Calculated properties

At the harmonic transition-state theory on r²SCAN+rVV10//rev-vdW-DF2 level, the reaction Mo((CH3)3CN)2(N(CH3)2)2* → Mo((CH3)3CN)2(N(CH3)2)* + N(CH3)2* on Mo(110) precovered with 3.4 C2H5 per nm² (1.75 nm² cell) (remark: the same calculation in rev-vdW-DF2 missed its lab check on clean surfaces' barriers; the layer rearranges into a higher form than its reference, and a lower one may exist; the barrier may be too high, as the path starts above the reactants' lowest state; may be too fast, as any rise to the separated fragments isn't counted) shows a log10(k1/s⁻¹), forward step, T = 200 °C of 7.6, a log10(k1/s⁻¹), forward step, T = 300 °C of 8.6 and a log10(k1/s⁻¹), forward step, T = 400 °C of 9.4. According to r²SCAN + Landauer transport, the Σ85 (920)[001] symmetric tilt grain boundary in fcc Al (remark: this method missed its lab check) has a resistance-area product of 0.313 fΩ m², a mean reflection coefficient for electrons of 31.2 % and a conductance per area from the Landauer formula of 0.9955 ×10¹⁵ S/m². At the r2SCAN level, manganese on a zinc site at a coherent twin boundary (CTB) on (111) in ZnSe (zinc monoselenide) [F-43m, no. 216] (rotation-type twin, total supercell charge 0) (remark: not checked against measurements) shows a segregation energy at the site closest to the fault plane (negative = bound) of -0.011 eV and a change in fault energy per 1% of sites, estimated for a dilute random solid solution of -0.2 mJ/m². According to rev-vdW-DF2//r²SCAN+rVV10, the etch step *WO2 + *F → WO2F(g) (the W is an adatom, and takes F from the terrace) on (110) surface of tungsten carrying 3.5 F per nm² on the terrace (1.13 nm² supercell) (remark: not checked against measurements; a higher saddle may lie on the way; the open-shell product is less sure) has an effective activation energy Ea,eff (largest uphill climb from any state to a later one, desorption included) of 5.20 eV. At the transition-state theory on HSE06-D3(BJ)//r²SCAN+rVV10 with a ωB97M-V cluster correction level, the etch step (*O)2SiF2 + CHF3(g) → (*O)SiF3 + *OCHF2 (CHF3 breaking the Si-O back bond; once the site has reacted with 1 HF) on α-cristobalite SiO2(101) with 4.9 single silanols per nm² (1.63 nm² cell) (remark: r2SCAN+rVV10 missed its lab check on barriers) shows a log10 reaction rate (s⁻¹ per free site, from gas, 1 Torr, 25 °C) of -37.4, a log10 reaction rate (s⁻¹ per free site, from gas, 1 Torr, 250 °C) of -20.8, a log10 reaction rate (s⁻¹ per free site, from gas, 1 Torr, 600 °C) of -11.7, a log base 10 of the per-second reaction rate constant of the adsorbed species at 25 °C of -30.3 and a log base 10 of the per-second reaction rate constant of the adsorbed species at 250 °C of -12.3. At the optB88-vdW//rev-vdW-DF2 level, the fragmentation of Ru(0001)-bound BH2OC(CF3)(CHC(CF3)(O)) into BH2 and hexafluoroacetylacetonate (hfac) adsorbates (hfac: hexafluoroacetylacetonate) (remark: not checked against measurements) shows a reaction energy at infinite separation of the adsorbed species of 0.36 eV. According to rev-vdW-DF2 on r²SCAN+rVV10 geometries, one CH4 molecule in amorphous SiO2 with one OH group to six Si (modelled as Si36O75H6) (at one cell's bottleneck, in a ring of 10 Si and 10 O atoms, centred 0.72 Å from the nearest atom of the undisturbed glass, closest contact H to H 1.77 Å) (remark: not checked against measurements; the glass is a bond-switching model) has a bottleneck energy of the easiest permeation path through the glass, relative to the permeant in vacuum of 2.15 eV and an ETS − E_min for diffusion (TS: highest point of the easiest path through the glass, min: lowest-energy site) of 2.45 eV. According to ωB97X-D3(BJ), the reactant complex of the gas-phase ligand exchange Ru(dmpd)2 + Al(CH3)3 → Ru(dmpd)(CH3) + Al(dmpd)(CH3)2 (singlet; dmpd: 2,4-dimethylpentadienyl) has an Al–C distance (bond formed in the reaction) of 2.64 Å and a Mayer bond order (MBO) of the Al–C bond created during the reaction of 0.16. According to r2SCAN, a Ga atom (with a share of the trapped electrons; neighbours O at 1.81, 1.93 and 1.95 Å; nearest metal Ga at 2.42 Å; 1.34 Å from the defect) at an O vacancy (charge 0; the missing O was bonded to 3 Ga; nearest metals Ga at 1.3 Å, Ga at 1.8 Å, Ga at 1.9 Å, Ga at 3.2 Å and Ga at 3.4 Å) in amorphous Ga2O3 (remark: a learned potential made the glass; includes a lasting rearrangement of the glass) has a change in s-orbital occupation in the atomic sphere relative to the same atom in the defect-free structure of 0.14. At the r²SCAN+rVV10//rev-vdW-DF2 level, PH2/NiSi(010) (Ni/Si-terminated, axis convention b < a < c) (remark: the same calculation in rev-vdW-DF2 missed its lab check) shows a formation energy ΔEf with respect to gaseous PH3 and H2 of -1.44 eV. According to PW6B95-D3(BJ)//ωB97X-D3(BJ), the gas-phase reaction MoCp2 + HOSiH2OSiH2OH → MoH(OSiH2OSiH2OH)Cp2 (second reactant: a molecular model of a pair of neighbouring silanols; surface modeled: silica) (remark: not checked against measurements; a proton relay through the neighboring OH wasn't searched, and can be far lower) has a Δ‡H at 298 K (singlet PES, referenced to separated reactants) of -5.3 kJ/mol. According to r²SCAN with semicore states, an O atom (bonded to 1 In, 1 Ga and 1 Zn at 1.86 to 2.04 Å) in amorphous InGaZnO4 generated with a cooling rate of 270 K/ps (defect-free, melt-quenched sample 5) (remark: such values missed their lab check; a learned potential made the glass) has a ¹⁷O quadrupole coupling constant (C_Q) of 4.48 MHz. According to a collision-limit estimate on r²SCAN-D4//PBE0-D3(BJ), the gas-phase reaction [Be(OH)2]2 → 2 Be(OH)2 (remark: not checked against measurements) has an upper bound on log10(k∞/s⁻¹) at 200 °C of -5.3, an upper bound on log10(k∞/s⁻¹) at 300 °C of -1.0 and an upper bound on log10(k∞/s⁻¹) at 400 °C of 1.9. According to r²SCAN + Landauer transport, Σ3 (112)[1-10] symmetric tilt grain boundary of CsCl-structured RuAl with N in interstitial sites (boundary loaded with 4.59 solute atoms per nm²) (remark: this method missed its lab check on pure metals' clean boundaries) has a segregation-induced change in GB specific resistance of 1.41 fΩ m², a resistance-area product of 2.06 fΩ m², a mean reflection coefficient for electrons of 73.8 % and a conductance per area from the Landauer formula of 0.3581 ×10¹⁵ S/m². According to HISS, H_i near the interface of Al0.25Ga0.75N grown pseudomorphically on GaN(0001) (2.7 Å into the GaN from interface 1, the Ga face, (0001), of GaN against Al0.25Ga0.75N, bonded to 1 N at charge +1, bonded to 3 Ga at charge -1, Fermi level at the VBM of GaN, against H2 molecules) (remark: one site in one model; not checked against measurements) has a formation energy of the defect with charge q = 0 of 3.13 eV and a formation energy of the defect with charge q = -1 of 5.55 eV. At the ωB97M-V/SMD//B3LYP-D4 level, Si–O bond cleavage in Si(OSiH3)(OH)2-OSiH3 (a cluster model of SiO2) by H3PO4 in aqueous solution (3 extra explicit H2O, [etchant] = 1 M, associative pathway) (remark: this method missed its lab check; the change with temperature is unreliable) shows a Gibbs energy of activation at 80 °C taken as the largest increase from the reactants or any preceding minimum of 82.8 kJ/mol, a log10 of the pseudo-first-order Eyring rate constant per bond in s⁻¹ at 80 °C and 1 mol/L etchant of 0.6, a Gibbs energy of activation at 160 °C taken as the largest increase from the reactants or any preceding minimum of 102.1 kJ/mol and a log10 of the pseudo-first-order Eyring rate constant per bond in s⁻¹ at 160 °C and 1 mol/L etchant of 0.6. According to LDA, 6.25% Si-substituted polar orthorhombic ZrO2 (Pca21) with layer-by-layer dopant filling of adjacent cation planes normal to b (stress-free Zr30Si2O64 cell, monodomain, 1 = long axis, 3 = polarization direction with fluorite as the nonpolar reference) (remark: not checked against measurements) has a piezoelectric charge constant d33 of -5.8 pm/V, a piezoelectric charge constant d31 of -1.1 pm/V, a piezoelectric charge constant d32 of -2.9 pm/V, a piezoelectric charge constant d15 of -2.4 pm/V, a piezoelectric charge constant d24 of 12.2 pm/V and a substrate-clamped piezoelectric response d33,f along c of -7.07 pm/V. At the r²SCAN ΔSCF on r²SCAN+rVV10 geometries level, an I atom (in I3Ti; bonded to Ti, and to Al of the surface; one of 3 alike) of reacted TiI4 (split into I3Ti (on Al and O) and I (on Al)) on clean α-Al2O3(0001) slab (adsorbed at an areal density of 0.73/nm²) (remark: not checked against measurements; other products may be lower; less sure, as electrons probably drifted into a level that the hole pulls down) shows a core-level I 3d5/2 binding-energy shift (relative to I bonded to Ti in gaseous titanium tetraiodide) of -0.81 eV and a final-state (screening) part of the I 3d5/2 shift (relative to I bonded to Ti in gaseous titanium tetraiodide) of -0.65 eV. At the binary-encounter-Bethe (BEB) theory on Hartree-Fock orbitals with an ωB97M-V threshold level, gaseous WO2F (name: fluorodioxotungsten) (remark: not checked against measurements; Hartree-Fock's electronic state may differ from DFT's) shows an electron-impact ionisation rate coefficient for Maxwellian electrons at kT = 2 eV of 6.4e-17 m³/s, an electron-impact ionisation rate coefficient for Maxwellian electrons at kT = 3 eV of 6.7e-16 m³/s, an electron-impact ionisation rate coefficient for Maxwellian electrons at kT = 5 eV of 5.6e-15 m³/s and an electron-impact ionisation rate coefficient for Maxwellian electrons at kT = 10 eV of 3.7e-14 m³/s. At the scalar-relativistic r²SCAN level, an isolated pair of neutral C and Ar atoms (lowest electronic state found, positive if the Ar end is positive) shows an electric dipole moment μ(r = 0.35 Å) of -4.70 D, an electric dipole moment μ(r = 0.4 Å) of -4.60 D, an electric dipole moment μ(r = 0.45 Å) of -4.52 D, an electric dipole moment μ(r = 0.5 Å) of -4.44 D, an electric dipole moment μ(r = 0.6 Å) of -2.03 D and an electric dipole moment μ(r = 0.7 Å) of 1.55 D. According to DD-r²SCAN, a W dopant on a Hf site (W_Hf) in HfZrO4 (hafnium zirconate) [Pc, no. 7] (net spin moment: 3 μB for charge -1, 2 μB for charge -2) (remark: one charge is never the lowest (negative U); the host also self-traps holes; such values missed their lab check) has an Eem^vert (h⁺ capture, initial q = -2) of 4.26 eV. According to dielectric-dependent range-separated hybrid r²SCAN, an adatom of Mo on free-standing monolayer MoS2 (2H) under 2% biaxial compression (remark: the same atoms are lower as another defect; such values missed their lab check) has a (+1/0) defect level above the top of the valence band of 1.61 eV, a (+1/0) defect level below the bottom of the conduction band of 1.40 eV, a CTL (+1/0) w.r.t. vacuum of -4.96 eV, a (0/−1) defect level above the top of the valence band of 2.67 eV, a (0/−1) defect level below the bottom of the conduction band of 0.35 eV and a CTL (0/-1) w.r.t. vacuum of -3.91 eV. According to r²SCAN+rVV10, free-standing monolayer WSSe (Janus 2H) (remark: such values missed their lab check) has a valence band maximum vs. vacuum of -5.67 eV. According to ωB97X-D3(BJ), gaseous MoCl5(NH2) (name: amidopentachloromolybdenum) has a Hirshfeld charge of the molybdenum atom of 0.73 e, a partial charge per Cl atom (Hirshfeld) of -0.15 e and a sum of Hirshfeld atomic charges in the amido ligand of 0.03 e.